Relaxed structures from a DFT study of these cases:
- the reaction Ni* + CO(g) → Ni(CO)* at the added Ni atom (originally bonded to 3 Ni) on Ni(111) with an adatom
- the reaction Ni(CO)* → Ni(CO)(g) at the added Ni atom (originally bonded to 3 Ni) on Ni(111) with an adatom
- the reaction Ni* + CO(g) → Ni(CO)(g) at the added Ni atom (originally bonded to 3 Ni) on Ni(111) with an adatom
- the etch reaction Ni(s) + CO(g) → Ni(CO)(g) of bulk Ni (Fm-3m)
- the added Ni atom (originally bonded to 3 Ni) carrying 1 CO on Ni(111) with an adatom

They can include metastable forms and reference structures, such as a clean host or a free molecule. Learned potentials proposed many of the starting structures, and made any amorphous part.

A slab (1 C, 76 Ni and 1 O atoms, net moment 56.8 μB), relaxed in r2SCAN+rVV10 with the first 25 atoms held:
78
Lattice="12.2514 0 0 6.1257 10.61 0 0 0 25" pbc="T T F"
Ni 1.225 0.707 6
Ni 3.675 0.707 6
Ni 6.126 0.707 6
Ni 8.576 0.707 6
Ni 11.026 0.707 6
Ni 2.45 2.829 6
Ni 4.901 2.829 6
Ni 7.351 2.829 6
Ni 9.801 2.829 6
Ni 12.251 2.829 6
Ni 3.675 4.951 6
Ni 6.126 4.951 6
Ni 8.576 4.951 6
Ni 11.026 4.951 6
Ni 13.477 4.951 6
Ni 4.901 7.073 6
Ni 7.351 7.073 6
Ni 9.801 7.073 6
Ni 12.251 7.073 6
Ni 14.702 7.073 6
Ni 6.126 9.195 6
Ni 8.576 9.195 6
Ni 11.026 9.195 6
Ni 13.477 9.195 6
Ni 15.927 9.195 6
Ni 2.454 1.414 7.971
Ni 4.908 1.419 7.987
Ni 7.353 1.417 7.982
Ni 9.797 1.424 7.98
Ni 12.249 1.417 7.984
Ni 3.68 3.537 7.975
Ni 6.128 3.538 7.985
Ni 8.579 3.529 7.96
Ni 11.03 3.541 7.965
Ni 13.477 3.539 7.983
Ni 4.907 5.657 7.978
Ni 7.362 5.659 7.988
Ni 9.805 5.661 7.952
Ni 12.234 5.67 7.994
Ni 14.698 5.66 7.983
Ni 6.131 7.779 7.976
Ni 8.575 7.767 7.979
Ni 11.025 7.764 7.994
Ni 13.473 7.779 7.978
Ni 15.927 7.781 7.98
Ni 7.353 9.9 7.979
Ni 9.804 9.898 7.988
Ni 12.252 9.9 7.989
Ni 14.7 9.905 7.981
Ni 17.151 9.907 7.983
Ni 7.325 4.24 9.939
Ni 9.818 4.229 9.933
Ni 12.28 4.231 9.949
Ni 2.447 0.005 9.959
Ni 4.904 0.004 9.963
Ni 7.352 0.001 9.97
Ni 9.799 0.002 9.957
Ni 1.23 2.117 9.96
Ni 3.674 2.123 9.959
Ni 6.131 2.122 9.987
Ni 8.566 2.103 9.992
Ni 11.028 2.116 9.961
Ni 2.457 4.245 9.959
Ni 4.896 4.246 9.96
Ni 6.12 6.374 9.959
Ni 8.581 6.369 10.023
Ni 13.478 6.37 9.961
Ni 15.926 6.369 9.963
Ni 7.349 8.49 9.957
Ni 9.801 8.513 9.955
Ni 12.253 8.485 9.967
Ni 14.702 8.487 9.958
Ni 17.151 8.49 9.959
Ni 6.127 10.609 9.962
Ni 11.016 6.359 10.091
C 9.796 5.626 11.301
Ni 8.581 3.695 11.802
O 9.563 5.324 12.473

A slab (1 C, 76 Ni and 1 O atoms, net moment 57.3 μB), relaxed in r2SCAN+rVV10 with the first 25 atoms held:
78
Lattice="12.2514 0 0 6.1257 10.61 0 0 0 25" pbc="T T F"
Ni 1.225 0.707 6
Ni 3.675 0.707 6
Ni 6.126 0.707 6
Ni 8.576 0.707 6
Ni 11.026 0.707 6
Ni 2.45 2.829 6
Ni 4.901 2.829 6
Ni 7.351 2.829 6
Ni 9.801 2.829 6
Ni 12.251 2.829 6
Ni 3.675 4.951 6
Ni 6.126 4.951 6
Ni 8.576 4.951 6
Ni 11.026 4.951 6
Ni 13.477 4.951 6
Ni 4.901 7.073 6
Ni 7.351 7.073 6
Ni 9.801 7.073 6
Ni 12.251 7.073 6
Ni 14.702 7.073 6
Ni 6.126 9.195 6
Ni 8.576 9.195 6
Ni 11.026 9.195 6
Ni 13.477 9.195 6
Ni 15.927 9.195 6
Ni 2.45 1.415 7.969
Ni 4.901 1.416 7.978
Ni 7.355 1.42 7.983
Ni 9.797 1.423 7.987
Ni 12.248 1.42 7.979
Ni 3.676 3.537 7.978
Ni 6.12 3.533 7.956
Ni 8.58 3.542 7.975
Ni 11.015 3.549 7.999
Ni 13.473 3.539 7.982
Ni 4.907 5.659 7.983
Ni 7.357 5.659 7.975
Ni 9.809 5.663 7.957
Ni 12.245 5.669 7.981
Ni 14.703 5.659 7.982
Ni 6.131 7.773 7.987
Ni 8.581 7.764 7.999
Ni 11.032 7.77 7.981
Ni 13.478 7.781 7.977
Ni 15.93 7.781 7.98
Ni 7.354 9.898 7.979
Ni 9.801 9.899 7.982
Ni 12.252 9.903 7.982
Ni 14.703 9.905 7.98
Ni 17.155 9.904 7.98
Ni 7.296 4.212 9.914
Ni 0.003 0.001 9.96
Ni 2.449 0.006 9.957
Ni 4.904 0.004 9.959
Ni 7.358 0.006 9.963
Ni 9.803 0.002 9.961
Ni 1.229 2.118 9.957
Ni 3.671 2.12 9.956
Ni 6.118 2.12 9.954
Ni 8.576 2.136 9.983
Ni 11.032 2.117 9.962
Ni 2.455 4.245 9.958
Ni 4.895 4.238 9.954
Ni 9.805 4.238 10.022
Ni 12.279 4.236 9.954
Ni 3.684 6.368 9.963
Ni 6.138 6.358 9.983
Ni 8.573 6.373 10.022
Ni 11.042 6.375 10.024
Ni 13.492 6.372 9.957
Ni 4.904 8.488 9.961
Ni 7.35 8.496 9.963
Ni 9.809 8.516 9.953
Ni 12.265 8.498 9.957
Ni 14.709 8.492 9.956
C 10.021 5.787 11.413
Ni 8.358 4.828 11.808
O 9.972 5.76 12.637

A slab (1 C, 76 Ni and 1 O atoms, net moment 57.6 μB), relaxed in r2SCAN+rVV10 with the first 25 atoms held:
78
Lattice="12.2514 0 0 6.1257 10.61 0 0 0 25" pbc="T T F"
Ni 1.225 0.707 6
Ni 3.675 0.707 6
Ni 6.126 0.707 6
Ni 8.576 0.707 6
Ni 11.026 0.707 6
Ni 2.45 2.829 6
Ni 4.901 2.829 6
Ni 7.351 2.829 6
Ni 9.801 2.829 6
Ni 12.251 2.829 6
Ni 3.675 4.951 6
Ni 6.126 4.951 6
Ni 8.576 4.951 6
Ni 11.026 4.951 6
Ni 13.477 4.951 6
Ni 4.901 7.073 6
Ni 7.351 7.073 6
Ni 9.801 7.073 6
Ni 12.251 7.073 6
Ni 14.702 7.073 6
Ni 6.126 9.195 6
Ni 8.576 9.195 6
Ni 11.026 9.195 6
Ni 13.477 9.195 6
Ni 15.927 9.195 6
Ni 2.45 1.414 7.974
Ni 4.901 1.416 7.978
Ni 7.352 1.416 7.983
Ni 9.8 1.416 7.983
Ni 12.251 1.415 7.978
Ni 3.678 3.537 7.98
Ni 6.13 3.54 7.985
Ni 8.576 3.534 7.972
Ni 11.022 3.54 7.984
Ni 13.474 3.537 7.98
Ni 4.906 5.66 7.988
Ni 7.35 5.657 7.974
Ni 9.802 5.658 7.973
Ni 12.245 5.66 7.989
Ni 14.701 5.658 7.98
Ni 6.127 7.776 7.984
Ni 8.576 7.785 7.959
Ni 11.025 7.776 7.985
Ni 13.475 7.779 7.979
Ni 15.928 7.779 7.979
Ni 7.352 9.9 7.981
Ni 9.801 9.9 7.981
Ni 12.25 9.902 7.979
Ni 14.702 9.902 7.979
Ni 17.153 9.902 7.979
Ni 8.574 6.388 9.928
Ni 2.45 0.003 9.956
Ni 1.228 2.12 9.957
Ni 3.673 2.12 9.957
Ni 6.122 2.119 9.956
Ni 8.576 2.115 9.965
Ni 11.03 2.118 9.956
Ni 2.45 4.244 9.959
Ni 4.897 4.24 9.961
Ni 7.346 4.238 9.972
Ni 9.808 4.237 9.967
Ni 12.254 4.24 9.96
Ni 3.677 6.365 9.961
Ni 6.139 6.361 9.985
Ni 11.012 6.361 9.986
Ni 13.474 6.365 9.962
Ni 4.901 8.484 9.959
Ni 7.356 8.487 9.956
Ni 9.796 8.487 9.956
Ni 12.25 8.484 9.959
Ni 14.701 8.485 9.956
Ni 6.125 10.607 9.959
Ni 11.027 10.607 9.959
Ni 13.475 10.604 9.96
Ni 15.928 10.604 9.96
Ni 8.594 5.033 11.798
C 8.666 3.822 13.039
O 8.732 2.944 13.771

A slab (1 C, 76 Ni and 1 O atoms, net moment 57.3 μB), relaxed in r2SCAN+rVV10 with the first 25 atoms held:
78
Lattice="12.2514 0 0 6.1257 10.61 0 0 0 25" pbc="T T F"
Ni 1.225 0.707 6
Ni 3.675 0.707 6
Ni 6.126 0.707 6
Ni 8.576 0.707 6
Ni 11.026 0.707 6
Ni 2.45 2.829 6
Ni 4.901 2.829 6
Ni 7.351 2.829 6
Ni 9.801 2.829 6
Ni 12.251 2.829 6
Ni 3.675 4.951 6
Ni 6.126 4.951 6
Ni 8.576 4.951 6
Ni 11.026 4.951 6
Ni 13.477 4.951 6
Ni 4.901 7.073 6
Ni 7.351 7.073 6
Ni 9.801 7.073 6
Ni 12.251 7.073 6
Ni 14.702 7.073 6
Ni 6.126 9.195 6
Ni 8.576 9.195 6
Ni 11.026 9.195 6
Ni 13.477 9.195 6
Ni 15.927 9.195 6
Ni 2.451 1.414 7.978
Ni 4.917 1.423 7.99
Ni 7.354 1.418 7.976
Ni 9.786 1.419 7.996
Ni 12.243 1.418 7.988
Ni 3.68 3.534 7.979
Ni 6.13 3.538 7.976
Ni 8.579 3.539 7.959
Ni 11.03 3.534 7.963
Ni 13.476 3.534 7.979
Ni 7.348 5.644 7.996
Ni 4.902 5.656 7.982
Ni 9.802 5.663 7.963
Ni 12.25 5.658 7.978
Ni 14.703 5.657 7.979
Ni 6.126 7.779 7.98
Ni 8.573 7.772 7.987
Ni 11.024 7.781 7.979
Ni 13.477 7.782 7.979
Ni 15.929 7.781 7.975
Ni 7.349 9.903 7.976
Ni 9.8 9.903 7.977
Ni 12.251 9.906 7.978
Ni 14.701 9.904 7.984
Ni 17.149 9.906 7.981
Ni 9.865 4.28 9.908
Ni 12.249 0 9.96
Ni 3.665 2.118 9.953
Ni 6.112 2.115 10.026
Ni 8.58 2.12 10.022
Ni 11.017 2.133 9.975
Ni 13.474 2.121 9.962
Ni 2.449 4.244 9.96
Ni 7.352 4.249 10.022
Ni 12.262 4.242 9.959
Ni 4.877 4.255 9.958
Ni 6.123 6.374 9.959
Ni 8.584 6.352 9.974
Ni 11.031 6.374 9.96
Ni 13.481 6.367 9.955
Ni 15.924 6.37 9.959
Ni 7.35 8.487 9.958
Ni 9.8 8.483 9.961
Ni 12.253 8.485 9.959
Ni 14.704 8.483 9.96
Ni 17.149 8.489 9.962
Ni 8.572 10.606 9.954
Ni 11.017 10.602 9.951
Ni 13.473 10.584 9.957
Ni 15.929 10.604 9.961
C 7.141 2.705 11.412
Ni 8.802 3.666 11.806
O 7.185 2.731 12.636

A slab (1 C, 76 Ni and 1 O atoms, net moment 57.5 μB), relaxed in r2SCAN+rVV10 with the first 25 atoms held:
78
Lattice="12.2514 0 0 6.1257 10.61 0 0 0 25" pbc="T T F"
Ni 1.225 0.707 6
Ni 3.675 0.707 6
Ni 6.126 0.707 6
Ni 8.576 0.707 6
Ni 11.026 0.707 6
Ni 2.45 2.829 6
Ni 4.901 2.829 6
Ni 7.351 2.829 6
Ni 9.801 2.829 6
Ni 12.251 2.829 6
Ni 3.675 4.951 6
Ni 6.126 4.951 6
Ni 8.576 4.951 6
Ni 11.026 4.951 6
Ni 13.477 4.951 6
Ni 4.901 7.073 6
Ni 7.351 7.073 6
Ni 9.801 7.073 6
Ni 12.251 7.073 6
Ni 14.702 7.073 6
Ni 6.126 9.195 6
Ni 8.576 9.195 6
Ni 11.026 9.195 6
Ni 13.477 9.195 6
Ni 15.927 9.195 6
Ni 2.447 1.418 7.978
Ni 4.903 1.418 7.986
Ni 7.348 1.413 7.967
Ni 9.799 1.414 7.981
Ni 12.242 1.422 7.989
Ni 3.681 3.538 7.985
Ni 6.148 3.545 7.999
Ni 8.561 3.546 7.971
Ni 11.026 3.538 7.98
Ni 13.474 3.536 7.977
Ni 7.356 5.636 7.999
Ni 4.905 5.656 7.982
Ni 9.802 5.662 7.967
Ni 12.252 5.657 7.98
Ni 14.704 5.658 7.977
Ni 6.127 7.776 7.985
Ni 8.573 7.778 7.985
Ni 11.024 7.782 7.977
Ni 13.477 7.781 7.979
Ni 15.929 7.78 7.977
Ni 7.347 9.906 7.978
Ni 9.797 9.905 7.97
Ni 12.249 9.904 7.976
Ni 14.703 9.904 7.98
Ni 17.151 9.906 7.978
Ni 8.568 2.08 9.909
Ni 9.835 4.271 9.91
Ni 2.448 0.002 9.954
Ni 12.247 0.005 9.961
Ni 3.668 2.122 9.959
Ni 6.114 2.103 9.958
Ni 11.007 2.133 10
Ni 13.472 2.124 9.96
Ni 4.892 4.246 9.961
Ni 12.258 4.245 9.969
Ni 14.698 4.246 9.961
Ni 6.122 6.376 9.96
Ni 8.59 6.388 9.957
Ni 11.033 6.377 9.953
Ni 13.482 6.367 9.959
Ni 15.924 6.369 9.957
Ni 7.348 8.498 9.958
Ni 9.804 8.497 9.958
Ni 12.253 8.488 9.956
Ni 14.704 8.484 9.959
Ni 17.149 8.492 9.961
Ni 11.02 10.605 9.957
Ni 13.469 10.601 9.952
Ni 15.928 10.605 9.969
Ni 7.347 4.248 10.147
Ni 8.975 3.305 11.773
C 7.377 4.228 11.968
O 6.868 4.52 12.985

A molecule (1 C, 1 Ni and 1 O atoms), relaxed in r2SCAN+rVV10:
3
pbc="F F F"
Ni -0.752 -0.158 -1.262
C 0.082 0.017 0.138
O 0.67 0.141 1.124
